Relaxed structures from a DFT study of the reaction MoOCl3* → MoCl3* + O* on Mo(110) precovered with 3.6 C2H5 per nm²

They can include metastable forms and reference structures, such as a clean host or a free molecule. Learned potentials proposed many of the starting structures, and made any amorphous part.

A slab (C8H20Mo64), relaxed in rev-vdW-DF2 with the first 32 atoms held:
92
Lattice="10.9074 0 0 -3.6358 10.2836 0 0 0 25" pbc="T T F"
Mo 0 0 6
Mo 2.727 0 6
Mo 5.454 0 6
Mo 8.181 0 6
Mo -0.909 2.571 6
Mo 1.818 2.571 6
Mo 4.545 2.571 6
Mo 7.272 2.571 6
Mo -1.818 5.142 6
Mo 0.909 5.142 6
Mo 3.636 5.142 6
Mo 6.363 5.142 6
Mo -2.727 7.713 6
Mo 0 7.713 6
Mo 2.727 7.713 6
Mo 5.454 7.713 6
Mo 0.909 1.285 8.226
Mo 3.636 1.285 8.226
Mo 6.363 1.285 8.226
Mo 9.089 1.285 8.226
Mo 0 3.856 8.226
Mo 2.727 3.856 8.226
Mo 5.454 3.856 8.226
Mo 8.181 3.856 8.226
Mo -0.909 6.427 8.226
Mo 1.818 6.427 8.226
Mo 4.545 6.427 8.226
Mo 7.272 6.427 8.226
Mo -1.818 8.998 8.226
Mo 0.909 8.998 8.226
Mo 3.636 8.998 8.226
Mo 6.363 8.998 8.226
Mo 8.149 0.001 10.443
Mo -0.902 2.582 10.445
Mo -0.908 10.27 10.442
Mo 5.434 0.001 10.48
Mo 1.829 2.57 10.488
Mo 4.543 2.561 10.495
Mo 7.267 2.563 10.456
Mo 0.922 5.14 10.464
Mo 3.632 5.148 10.456
Mo 6.356 5.143 10.453
Mo -1.801 5.152 10.463
Mo -2.725 7.71 10.463
Mo -0.002 7.726 10.489
Mo 2.716 7.708 10.471
Mo 5.448 7.707 10.461
Mo -3.629 10.278 10.459
Mo 0.937 1.25 12.566
Mo 9.136 1.269 12.592
Mo 5.449 3.926 12.579
Mo 8.161 3.85 12.568
Mo -0.846 6.399 12.594
Mo 1.843 6.397 12.61
Mo 4.546 6.429 12.627
Mo 7.239 6.501 12.63
Mo 0.922 9.04 12.607
Mo 3.64 9.002 12.587
Mo 6.292 9.019 12.57
Mo 3.65 1.329 12.723
Mo 6.382 1.349 12.725
Mo -0.034 3.81 12.713
Mo 2.685 3.82 12.669
Mo -1.822 8.977 12.704
C -2.119 7.244 14.341
C -0.323 2.091 14.351
C 6.733 3.065 14.356
H 6.788 0.778 14.637
H 9.633 1.508 14.601
H 7.716 3.615 14.569
H 7.829 6.688 14.622
H -2.09 9.521 14.635
H 0.472 1.376 14.697
C 3.331 2.517 14.69
H -0.285 4.354 14.708
H -1.296 6.543 14.687
H 2.643 3.423 14.758
H 5.978 3.795 14.761
H 4.301 2.94 14.982
C 6.716 1.787 15.198
C -0.278 3.339 15.24
C -2.044 8.509 15.192
H 1.906 1.192 15.769
C 2.927 1.587 15.849
H 5.81 1.706 15.813
H -1.112 8.557 15.773
H 3.596 0.711 15.883
H 7.601 1.718 15.851
H -1.167 3.41 15.887
H 0.625 3.36 15.868
H -2.915 8.599 15.86
H 3.007 2.103 16.824
